Calculated properties

An O atom (neighbours Zn at 1.98 Å (which has 4 O), Zn at 2.07 Å (4 O), In at 2.16 Å (6 O), In at 2.18 Å (6 O); 2.74 Å from the defect) at an O vacancy holding one H (charge +1; as H on metal; the missing O was bonded to 2 Ga and 1 Zn; nearest metals Ga at 1.8 Å, Zn at 2.1 Å, Ga at 2.3 Å, Zn at 2.9 Å and In at 3.2 Å) in amorphous In-Ga-Zn-O (In:Ga:Zn = 2:1:2) was studied in LAK on r2SCAN geometries (remark: such values missed their lab check; a learned potential made the glass), where its nuclear quadrupole coupling constant C_Q of ¹⁷O equals 2.59 MHz and its quadrupole asymmetry parameter η equals 0.36.
Within scalar-relativistic CCSD(T), an isolated system of one neutral indium atom and one neutral antimony atom (lowest state found, referenced to the free atoms) (remark: not checked against measurements) is found to have an interatomic potential at 1.6 Å of 20.64 eV, an interatomic potential at 1.8 Å of 8.307 eV, an interatomic potential at 2 Å of 2.764 eV, an interatomic potential at 2.2 Å of 0.390 eV, an interatomic potential at 2.4 Å of -0.782 eV and an interatomic potential at 2.6 Å of -1.222 eV.
Within transition-state theory on rev-vdW-DF2//r2SCAN+rVV10, the reaction O-H* + MoCl5 → O-MoCl4* + HCl at a full inhibitor layer of butylphosphonic acid (bound by BuPO3H2 + OH* → PC4H10O3* + H2O; 1.4 per nm²), less one molecule per cell, on amorphous WO3 with 4.1 OH per nm² (a model of tungsten's native oxide) (1.46 nm² cell, gas at 10 Pa) (remark: not checked against measurements; one patch of a glass that a learned potential made; with estimated vibrations) is found to have a log10 of the rate constant from the adsorbed state in s⁻¹ at 400 °C of 8.6.
the gas-phase reaction TaF5 + NH3 → TaF4(NH2) + HF was studied in ωB97M-V//PBE0-D3(BJ) (remark: not checked against measurements; the saddle lies below the separated products; the barrier from the reactants' complex may be much higher), where its H_TS − ΣH(separated reactants) at 298 K, one step equals 43.4 kJ mol⁻¹, its apparent Gibbs free energy barrier of the single step at 298 K and 1 bar, relative to infinitely separated reactants equals 85 kJ mol⁻¹, its apparent Gibbs free energy barrier of the single step at 500 K and 1 bar, relative to infinitely separated reactants equals 114 kJ mol⁻¹ and its apparent Gibbs free energy barrier of the single step at 700 K and 1 bar, relative to infinitely separated reactants equals 142 kJ mol⁻¹.
an O vacancy in amorphous In-Ga-Zn oxide (In:Ga:Zn = 3:2:1) (mean over samples) was studied in DFT-HSE06 (remark: a learned potential made the glass; not checked against measurements), where its percolation barrier for migration, referenced to the deepest site, charge +2 equals 1.38 eV.
the gas-phase oxidative addition Ru(C2H5)Cp(CO) + H2O → RuH(C2H5)Cp(OH)(CO) was studied in transition-state theory with Eckart tunneling on r2SCAN-D4//ωB97X-D3(BJ) (remark: the same calculation in ωB97M-V missed its lab check on rates; may be far slower at low pressure), where its log10 of the bimolecular rate constant in cm³/(molecule·s) at 100 °C (high-pressure limit) equals -23.9, its log10 of the bimolecular rate constant in cm³/(molecule·s) at 200 °C (high-pressure limit) equals -21.7, its log10 of the bimolecular rate constant in cm³/(molecule·s) at 300 °C (high-pressure limit) equals -20.2 and its log10 of the bimolecular rate constant in cm³/(molecule·s) at 400 °C (high-pressure limit) equals -19.1.
An O atom (bonded to 1 Ga and 2 Zn; to 1 Ga and 3 Zn without the defect; 3.80 Å from the defect) at interstitial H (charge +1; as a hydroxyl; nearest metals Zn at 2.3 Å, Zn at 2.6 Å, Zn at 2.6 Å, In at 2.7 Å and In at 2.8 Å) in amorphous In-Ga-Zn oxide (In:Ga:Zn = 1:1:2) was studied in LAK on r2SCAN geometries (remark: such values missed their lab check; a learned potential made the glass), where its nuclear quadrupole coupling constant C_Q of ¹⁷O equals -4.37 MHz.
Within r2SCAN ΔSCF on HSE06 geometries, a Ga atom (bonded to 5 O at 1.89 to 2.04 Å; 2.2 Å into the β-Ga2O3 from the interface) in a stack of a-SiO₂/(010) β-Ga₂O₃ heterostructure (remark: atoms' shifts narrowly missed their lab check; one small model of the interface) is found to have a Ga 2p core-level shift relative to the mean binding energy inside the β-Ga₂O₃ of 0.46 eV.
An O atom (bonded to 2 In and 2 Zn; 2.38 Å from the defect) at interstitial H (charge +1; as a hydroxyl; nearest metals Zn at 2.4 Å, Zn at 2.6 Å, Zn at 2.6 Å, In at 2.7 Å and Zn at 2.8 Å) in amorphous In-Zn mixed oxide with a molar In-to-Zn ratio of 1:2 was studied in HSE06 on r2SCAN geometries (remark: such values missed their lab check; a learned potential made the glass), where its nuclear quadrupole coupling constant C_Q of ¹⁷O equals 1.11 MHz.
H diffusing interstitially in RhSi (space group Pnma) (H surrounded by 1 Rh and 1 Si at the rate-determining saddle point for three-dimensional diffusion) was studied in DFT-r2SCAN, where its H Bader charge equals -0.10 e and its QTAIM atomic basin volume of H equals 2.9 Å³.
Within LAK + Boltzmann transport with a constant mean free path, Ag3Sb (space group Pmmn) (r2SCAN structure, axes a < c < b) (remark: the same calculation in r2SCAN missed its lab check; a component's sign depends on the scattering that is assumed) is found to have an ordinary Hall coefficient for B ∥ a and ω_cτ ≪ 1 at 295 K (R_H < 0 for electrons) of -33.3 ×10⁻¹⁰ m³/C, a weak-field ordinary Hall coefficient at 295 K with the magnetic field along the b axis of 22.3 ×10⁻¹⁰ m³/C, a low-field ordinary Hall coefficient R_H at 295 K for B ∥ c of 7.47 ×10⁻¹⁰ m³/C and a direction-averaged initial slope dρ_H/dB of the ordinary Hall resistivity at 295 K (negative if electron-like) of -1.18 ×10⁻¹⁰ m³/C.
an O vacancy near the interface of amorphous Al2O3 on amorphous In3GaZn2O8 (2.6 Å into the amorphous In3GaZn2O8 from interface 1, total charge 0, reaction: the O vacancy + H2 → 2 H on its cations) was studied in DFT-r2SCAN (remark: one path at one site in one model; not checked against measurements), where its apparent activation energy relative to the separated neutral site and gas-phase H₂ equals 1.39 eV and its relative energy of the final state (zero: separated neutral site and H₂ gas molecule) equals 0.49 eV.
Within ωB97X-D3(BJ), gaseous VCl3I⁺ (singlet, cation of: trichloroiodovanadium) is found to have a center–ligand internuclear distance R(V–Cl) of 2.049 angstrom, a vanadium–iodine distance of 2.369 angstrom, a Cl–V–Cl angle of 110 ° and an angle between the V–Cl and V–I bonds of 109 °.
Within DFT-r2SCAN, an O atom (bonded to 1 In and 3 Zn; 2.67 Å from the defect) at interstitial H (charge -1; as H on metal; nearest metals Zn at 1.7 Å, In at 1.8 Å, Zn at 2.7 Å, Zn at 2.8 Å and Zn at 2.8 Å) in amorphous In-Zn oxide (In:Zn = 1:1) (remark: such values missed their lab check; a learned potential made the glass; usually not the lowest form at this charge) is found to have a nuclear quadrupole coupling constant C_Q of ¹⁷O of 2.53 MHz and a quadrupole asymmetry parameter η of 0.63.
Within HSE06 on r2SCAN+rVV10 geometries, antipolar Pbca Hf₀.₅Zr₀.₅O₂ with cation-site fractions of 12.5% Nb and 3.12% compensating vacancies (zero stress, one Zr₁₄Hf₁₃Nb₄O₆₄ special quasirandom structure (SQS)) (remark: not checked against measurements) is found to have a computed band-gap energy (counting any defect levels) of 4.3 eV.
the gas-phase dissociative ionization e⁻ + Rh(EtCp)(CO) → Rh(CO) + EtCp⁺ + 2 e⁻ was studied in PBE0-D3(BJ)//ωB97X-D3(BJ) (remark: not checked against measurements; a ground state's spin is unsure), where its thermochemical threshold at 0 K equals 10.75 eV.
Within RPBE on rescaled rev-vdW-DF2 geometries, H penetration into Pd(111) (from the most stable adsorbed state of H to its most stable absorbed state at depth ≤ 2.15 Å, at 1.7 atoms/nm²) is found to have an overall energy barrier without zero-point correction of 0.34 eV.
Within ωB97X-D3(BJ), TS(Co(CO)₃ + CH₃CH₂I → Co(C₂H₅)I(CO)₃, gas-phase oxidative addition) (doublet reaction channel) is found to have a C···I separation in the bond undergoing cleavage of 2.50 angstrom, a Mayer bond order of the breaking C–I bond of 0.55, a r(Co–C) for the bond being formed of 2.17 angstrom, a Mayer bond order (MBO) of the Co–C bond being formed of 0.50, a r(Co–I) for the bond being formed of 2.51 angstrom and a Mayer bond order (MBO) of the Co–I bond being formed of 0.66.
the aqueous cleavage of the Si-O bond of SiH-O at a corner of the cage Si4O6, whose other corners bear H (a cluster model of hydrogen silsesquioxane) by H3PO4 (extra explicit waters: 3, etchant: 1 M, mechanism: associative) was studied in PBE0-D3(BJ)/SMD//B3LYP-D4 (remark: this method missed its lab check), where its maximum Gibbs energy rise from the reactants or any minimum to a later transition state at 25 °C equals 37.9 kJ mol⁻¹ and its log10 of the Eyring rate constant per bond (s⁻¹) at 25 °C and 1 M etchant equals 6.2.
Within PBE0-D3(BJ)//ωB97X-D3(BJ), the reactant complex of the gas-phase ligand exchange Ni(acac)2 + AlCl3 → Ni(acac)Cl + Al(acac)Cl2 (triplet; acac: acetylacetonate) (remark: not checked against measurements; a ground state's spin is unsure) is found to have a 298 K enthalpy referenced to the isolated reactants of -162.6 kJ mol⁻¹.
the elementary step Ni(CH₃N(CH₃)CH₂C(CH₃)O)(ads) → Ni(ads) + CH₃N(CH₃)CH₂C(CH₃)O(ads) on the mixed Ni/Si-terminated NiSi(111) surface was studied in RPBE//rev-vdW-DF2 (remark: the barrier may be too low, as DFT didn't follow the whole path), where its energy barrier for the surface reaction from the adsorbed initial state equals 0.80 eV.
P42/nmc-phase Hf₀.₅Zr₀.₅O₂ whose cation sites are 6.25% La and whose O sites are 1.56% vacant, the vacancies compensating the dopant (film constrained in plane to the (001) net of the polar phase, biaxially strained by -3%, own lowest-energy orientation, alloy modeled by one Hf₁₅Zr₁₅La₂O₆₃ SQS) was studied in DFT-PBEsol (remark: not checked against measurements; the tetragonal cell is distorted, and is tetragonal only on average), where its mean optical dielectric constant equals 5.31.
a lone Sr atom on free-standing graphene with a 4-vacancy cluster comprising one C site and its three adjacent sites was studied in HSE06+rVV10 on r2SCAN+rVV10 geometries (remark: not checked against measurements; leaving the opening costs more), where its penetration barrier through the sheet from the landing site equals 2.14 eV.
the gas-phase dissociative electron attachment e⁻ + YH(OMe)2 → YH(OMe) + OCH3⁻ was studied in ωB97M-V//ωB97X-D3(BJ) (remark: not checked against measurements), where its thermochemical threshold at 0 K equals 3.49 eV.
Within r2SCAN+rVV10, an isolated slab of 6 cation layers cleaved from bulk rutile TiO₂ (P42/mnm) along the (101) plane (double-sided adsorption, 7 H₂O per side per (2×1) cell of 50 Å²) (remark: not checked against measurements; some molecules are loosely bound and turn easily; sensitive to the arrangement of H) is found to have an avg. cation Bader charge, cation layer no. 1 from higher-vacuum-level surface of 2.35 e, an avg. cation Bader charge, cation layer no. 2 from higher-vacuum-level surface of 2.36 e, an avg. cation Bader charge, cation layer no. 3 from higher-vacuum-level surface of 2.37 e, an avg. cation Bader charge, cation layer no. 4 from higher-vacuum-level surface of 2.37 e, an avg. cation Bader charge, cation layer no. 5 from higher-vacuum-level surface of 2.37 e and an avg. cation Bader charge, cation layer no. 6 from higher-vacuum-level surface of 2.36 e.
Within r2SCAN on r2SCAN+rVV10 geometries, a freestanding (101)-oriented ZrO₂ thin film 8 cation layers thick, cut from the ferroelectric orthorhombic Pca2_1 phase (top and bottom surfaces each losing 3 O per 37 Å² cell and gaining 2 F per O lost, polar direction c) (remark: not checked against measurements; includes the effect of the field from its faces' net charge; it may have no barrier to the lower form; only metastable) is found to have an excess energy normalised to surface area, averaged over both sides, taking the crystal and free HF and H₂O at 0 K as zero of -0.926 J m-2, an E − E_ref (ref.: bulk monoclinic P21/c with isolated HF and H₂O at 0 K) of -218.0 meV per cation and a substitution energy per O replaced with 2 F, relative to the clean slab, with HF as reactant and H₂O as by-product (negative if exothermic) of -2.181 eV.
Within HSE06 + transition-state theory with a kT/h prefactor, a near-interface Si dangling-bond defect backed by one N and two C at nitrided SiO₂ on 4H-SiC(112̄0) (0.6 Å into the 4H-SiC from interface 1, total charge 0, reaction: Si-H → bare Si + H on a nearby anion) (remark: one path at one site in one model; this method missed its lab check) is found to have a log10 k_f (k_f in s⁻¹, ZPE-corrected) at 125 °C of -22.7 and a log10 k_f (k_f in s⁻¹, ZPE-corrected) at 400 °C of -7.9.
Within DFT-r2SCAN, Ta diffusion via vacancies in AlNi (space group Pm3̄m) (replacing nickel, with a nickel-site vacancy as its partner) (remark: not checked against measurements) is found to have a solute–vacancy binding energy (positive = attractive) of 0.18 eV.
Within optB88-vdW//rev-vdW-DF2, CH adlayer on the Al-terminated θ-CuAl₂(001) surface (slab area 1.46 × 10⁻¹⁴ cm² per cell) (remark: not checked against measurements; the surface itself rearranges) is found to have a mean reaction energy per adsorbate for forming the adlayer from CH₄(g) and H₂(g), at 2.7 nm⁻² of 0.52 eV, a mean reaction energy per adsorbate for forming the adlayer from CH₄(g) and H₂(g), at 5.5 nm⁻² of 0.49 eV, a mean reaction energy per adsorbate for forming the adlayer from CH₄(g) and H₂(g), at 6.2 nm⁻² of 0.60 eV, a mean reaction energy per adsorbate for forming the adlayer from CH₄(g) and H₂(g), at 6.8 nm⁻² of 0.67 eV, a mean reaction energy per adsorbate for forming the adlayer from CH₄(g) and H₂(g), at 8.2 nm⁻² of 0.80 eV and a mean reaction energy per adsorbate for forming the adlayer from CH₄(g) and H₂(g), at 8.9 nm⁻² of 0.87 eV.
A surface Si atom (bonded to H and 3 Si, and to Al of the adsorbate; 0.4 Å below the adsorbate-free surface's top heavy atom) beside intact adsorbed AlHMe2 on bare Si(100), with buckled dimers (p(2×2)) (coverage 0.85 per nm²) was studied in r2SCAN ΔSCF on r2SCAN+rVV10 geometries (remark: its lab check passed, but had no case like this; at best metastable, as a reacted form is lower), where its binding energy E_b of the silicon 2p3/2 level with respect to the vacuum level of the surface without adsorbates (calibrated to one measured line) equals 105.16 eV, its ΔE_B(Si 2p3/2) relative to the substrate line equals 0.91 eV, its initial-state part of BE(Si 2p3/2) − BE(substrate Si 2p3/2) equals 0.85 eV and its final-state contribution to the Si 2p3/2 core-level shift relative to the substrate peak equals 0.06 eV.
interstitial H in amorphous InGaZnO4 of low density (4.75 g/cm³) (charge +1, as a hydroxyl whose O is bonded to Zn at 1.91 Å, Ga at 1.95 Å, with the next O 2.32 Å from H) was studied in DFT-r2SCAN (remark: a learned potential made the glass; this method's wavenumbers just missed their lab check), where its harmonic O-H stretching frequency equals 3643 cm-1, its bond length d(O-H) equals 0.972 angstrom and its H Bader charge equals 0.61 e.
Within scalar-relativistic CCSD(T), an isolated system of one neutral copper atom and one neutral germanium atom (lowest state found, referenced to the free atoms) (remark: not checked against measurements) is found to have an interatomic potential at 1.5 Å of 7.070 eV, an interatomic potential at 1.6 Å of 3.457 eV, an interatomic potential at 1.8 Å of -0.310 eV and an interatomic potential at 2 Å of -1.715 eV.